Within r2SCAN, AlCuCoTa (110) in P4mm (d_slab = 6.0 Å) is found to have a surface energy of 2.1 J/m2.
Within AM05, AuPt2Ca3 (100) in Cmmm (d_slab = 4.9 Å) (remark: doubtful: it includes the strain energy of another functional's geometry) is found to have a surface energy of 0.8 J/m2.
GaBaLiP2 (100) in C2/m (d_slab = 21.6 Å) was studied in HSE06, where its surface energy equals 0.9 J/m2.
Within r2SCAN+D3(BJ), AlAgAu2 (110) in P4/mmm (d_slab = 4.4 Å) is found to have a surface energy of 1.3 J/m2.
Within HSE06, Al6NbTi5 (001) in Immm (d_slab = 5.9 Å) (remark: doubtful: it includes the strain energy of another functional's geometry) is found to have a surface energy of 1.9 J/m2.
The (010) surface of Pb4SSeTe2 in C2/m (4.4 Å film) was studied in PET-MAD-S 1.6 (machine-learned potential), where its surface energy equals 0.2 J/m2.
The (010) surface of TiAu9 in C2/m (6.0 Å film) was studied in r2SCAN, where its surface energy equals 1.2 J/m2.
Within MACE-MPA-0+D3(BJ) (machine-learned potential), ErRbO2 (11-20) in R-3m (d_slab = 6.9 Å) is found to have a surface energy of 1.1 J/m2.
Within HSE06, hexagonal La2O3 (10-11) (d_slab = 11.8 Å) is found to have a surface energy of 1.2 J/m2.
Cu2AuLa (11-20) in R3m (d_slab = 4.3 Å) was studied in PBEsol, where its surface energy equals 1.2 J/m2.
Within SevenNet-l3i5 (machine-learned potential), Fe3N2 (001) in Pnma (d_slab = 11.0 Å) is found to have a surface energy of 1.4 J/m2.
Within HSE06, the (100) surface of BaSr3Pd in I4mm (9.1 Å film) (remark: doubtful: it includes the strain energy of another functional's geometry) is found to have a surface energy of 0.4 J/m2.
CrZnLa2O6 (11-20) in R-3 (d_slab = 11.1 Å) was studied in HSE06 (remark: doubtful: it includes the strain energy of another functional's geometry), where its surface energy equals 0.9 J/m2.
The (001) surface of La5RuTe4 in I4/m (12.8 Å film) was studied in PBEsol, where its surface energy equals 0.5 J/m2.
Within r2SCAN, RuTi2 (010) in Cmcm (d_slab = 6.6 Å) is found to have a surface energy of 2.6 J/m2.
RhCaSiN (100) in P4/nmm (d_slab = 3.9 Å) was studied in MACE-MPA-0 (machine-learned potential), where its surface energy equals 1.2 J/m2.